Computed values

r²SCAN+rVV10 gives CaIr2Ge2 (I4/mmm) a net magnetic moment μ of 0.0 μB per atom.
r2SCAN meta-GGA predicts that LiSc2Ru (Fm-3m) has a net magnetic moment μ of 0.0 μB per atom.
r2SCAN meta-GGA predicts that In2RhLi (#225) has a net magnetic moment μ of 0.0 μB per atom.
r2SCAN meta-GGA gives Tl3PO4 (#173) a net magnetic moment μ of 0.0 μB per atom.
r2SCAN meta-GGA predicts that InAu2Sc (#225) has a net magnetic moment μ of 0.0 μB per atom.
r²SCAN+rVV10 predicts that ZnCu2Zr (#225) has a net magnetic moment μ of 0.0 μB per atom.